{"formula": "Y2Zr2Cu7Al4", "sg": "Cmm2", "xc": "DFT (r2SCAN)", "formation energy with respect to competing phases [meV/atom]": 47}
{"formula": "V2Si2O9", "sg": "P-3m1, trigonal", "case": "neutral O vacancy, O-rich chemical potentials", "xc": "DFT (r2SCAN)", "formation enthalpy [eV]": 4.11}
{"formula": "K2HfCl6", "sg": "Fm-3m", "xc": "evGW0 from r2SCAN", "evGW0 direct band gap [eV]": 7.43}
{"formula": "LaCoSn2", "sg": "Cmcm", "case": "(001) surface, no spin", "xc": "r2SCAN+rVV10", "E_vac − E_F [eV]": 4.11}
{"formula": "chalcopyrite ZnSiAs2(211) surface", "xc": "r2SCAN+rVV10", "surface energy per unit area [J m⁻²]": 1.05}
{"formula": "Nb5Ge3B", "sg": "P6_3/mcm, hexagonal", "xc": "DFT (r2SCAN)", "E_form [eV per atom]": -0.63}
{"formula": "GaAcO3", "sg": "R-3c", "case": "(02-21) surface", "xc": "DFT (r2SCAN)", "surface energy per unit area [J m⁻²]": 1.42}
{"formula": "Sr2TeF2", "sg": "I4/mmm", "case": "F vacancy", "xc": "the study of a defect in HSE06 (on r2SCAN+rVV10's structures)", "HSE06 donor charge transition level below the conduction band minimum [eV]": 1.59, "HSE06 acceptor ionisation energy of the defect, measured from the top of the valence band [eV]": 2.93, "deepest defect level from the nearest band edge (HSE06) [eV]": 1.58}